A neutral Ti antisite on the Mg site (Ti(Mg)) in MgTiCo6C2 (magnesium titanium cobalt carbide) (P4/mmm) (40-atom cell, from the pure elements) was studied in DFT-PBEsol, where its E_f equals -0.83 eV.
Within PET-OMat-S (machine-learned potential), a Zr substitutional on In (Zr(In)) in In2GaAlO6 (indium gallium aluminum oxide) (P-6m2) (1 in 6) is found to have an energy of substitution of -4.06 eV.
LaYScTl9 intermetallic (P3m1) was studied in LAK, where its density of states within about 0.4 eV of the Fermi energy equals 0.493 states/eV per atom.
A neutral O vacancy (next to 1 Hf and 2 Ti) in HfTi2GeO8 (C222) (36-atom cell, from the pure elements) was studied in MS2 (remark: doubtful: it includes the strain energy of another functional's geometry), where its E_f equals 5.83 eV.
A (110)-oriented surface of BeOs2Si (beryllium osmium silicide) (Fm-3m) (8.1 Å film) was studied in revPBE, where its density of states within about 0.2 eV of the Fermi energy equals 0.728 states/eV per atom.
Within rev-vdW-DF2, a two-dimensional crystal of CdI2-type iron(II) bromide (4 layers) is found to have a magnetization M of 1.33 μB per atom.
Within DFT (LDA), ordered Ge0.5Si0.5O2 (I4_1md) is found to have a calculated energy band gap of 2.94 eV.
Within DFT-PBE, a (111)-oriented surface of AuCu3-type YIn3 (5.3 Å film) is found to have a work function Φ of 3.49 eV.